First-principles data

SbI3Cl2F6 in P-1 by DFT (LDA) (remark: doubtful: it includes the strain energy of another functional's geometry) → formation energy -1.54 eV per atom
RhCoAl$_{2}$ in P4/mmm by MACE-MPA-0 (machine-learned potential) → formation energy -0.84 eV per atom